| Crystal | Case | Functional | Remark | Electron affinity (EA) [eV] |
|---|---|---|---|---|
| ordered InSe<sub>0.5</sub>S<sub>0.5</sub> | two-dimensional crystal, strained -1.2% along both in-plane axes | BLYP | doubtful | 4.80 |
| SnGeBi4Te8 | sheet, +2% uniaxial strain along a shortest lattice vector, other dimensions held | DFT-PBE | - | 3.72 |
| GeSb<sub>2</sub>STe<sub>3</sub> | two-dimensional crystal, ε<sub>yy</sub> = +3%, other strain components zero, y in-plane and ⊥ shortest lattice vector | DFT-PBE | doubtful | 4.74 |
| HfS<sub>2</sub> | two-dimensional crystal, uniaxial Δa/a<sub>0</sub> = +2%, with a the shortest lattice vector | DFT-PBEsol | - | 5.24 |
| GaCl<sub>3</sub> | two-dimensional crystal, cell parameters taken from ScCl<sub>3</sub> | DFT-PBEsol | - | 4.51 |
| LuNbN<sub>2</sub>Br<sub>2</sub> | two-dimensional crystal | DFT-PBE | doubtful | 5.83 |
| MnI<sub>2</sub> | two-dimensional crystal | DFT-r2SCAN | not the ground state | 3.86 |
| ordered In<sub>0.5</sub>Ga<sub>0.5</sub>Se<sub>0.75</sub>Te<sub>0.25</sub> | two-dimensional crystal, strained +1.5% along both in-plane axes | WC | doubtful | 4.11 |
| GaTe | two-dimensional crystal | DFT-HSE06 | - | 3.61 |
| ZnGa2Se4 | sheet | DFT-HSE06 | - | 3.84 |
| ordered MoS<sub>0.5</sub>Se<sub>1.5</sub> | two-dimensional crystal, strained -1.6% along both in-plane axes | DFT-PBEsol | doubtful | 4.02 |
| BiSbSeTe<sub>2</sub> | two-dimensional crystal | DFT-HSE06 | doubtful | 4.83 |